Calculated properties

Crystal	Symmetry	Method	Result
La$_{4}$BiNS$_{2}$	Cmcm	r2SCAN+rVV10	V/N 27.4 Å³/atom
Nb$_{5}$Pt$_{4}$Au	P4/mmm	r²SCAN	heat of formation -0.59 eV atom⁻¹
Ba$_{2}$LaNbO$_{6}$	C2/m	r²SCAN	average electron effective mass 0.87 mₑ
RbGeH	P2$_{1}$/m	r2SCAN+rVV10	per-atom electron population of the occupied H(1s) states 1.1; occupied H 1s band centre relative to the VBM -4.98 eV
Ba$_{5}$AuBi$_{2}$O	P4/mmm	r2SCAN+rVV10	per-atom electron population of the occupied Bi(6p) states 4.8; band center ε_6p − E$_{F}$ of occupied Bi states -1.73 eV; per-atom electron population of the occupied O(2p) states 5.3; band center ε_2p − E$_{F}$ of occupied O states -3.64 eV
NdIr$_{2}$Si$_{2}$	P4/nmm	r²SCAN	interband contribution to ε$_{2}$ at 3 eV 11; interband contribution to ε$_{2}$ at 5 eV 9.2
Pd$_{7}$Ge$_{2}$Bi	I4/mmm	r²SCAN	per-atom electron population of the occupied Bi(6s) states 1.7; band center ε_6s − E$_{F}$ of occupied Bi states -11.33 eV; per-atom electron population of the occupied Bi(6p) states 3.1; band center ε_6p − E$_{F}$ of occupied Bi states -4.22 eV
BaHoAgSe$_{3}$	Cmcm	r2SCAN+rVV10 shifted to the HSE06 gap	long-wavelength index of refraction 2.57; electronic dielectric constant 6.60; index of refraction n for 589 nm light 2.77; birefringence Δn at long wavelengths 0.056; 589 nm birefringence 0.090; direct absorption edge (α = 1 μm⁻¹) 2.46 eV
BaPtSn$_{2}$Si	I4mm	r²SCAN	wavelength of the dip in R(λ) 740 nm; reflectivity at the dip wavelength 48 %
Ca$_{3}$PtAl$_{3}$	C2/m	r²SCAN	unscreened free-carrier plasma energy ħω_p 3.56 eV; minimum Drude plasma frequency over polarization directions 2.19 eV; lowest plasmon frequency 11.97 eV; plasmonic quality factor −ε$_{1}$/ε$_{2}$ at 633 nm 0.64; solar absorptance of an opaque sample 36 %; luminous transmittance of a 10 nm thick film 36 %
Li$_{4}$Cr$_{3}$Sn$_{5}$O$_{16}$	Cm	r2SCAN+U	average atomic basin volume of lithium from Bader analysis 3.1 Å3; average atomic basin volume of chromium from Bader analysis 8.1 Å3; average atomic basin volume of tin from Bader analysis 10.6 Å3; average atomic basin volume of oxygen from Bader analysis 14.1 Å3
ZnMo$_{2}$O$_{4}$	P1	r2SCAN+U	m$_{h}$* (∥ a) 9.8 mₑ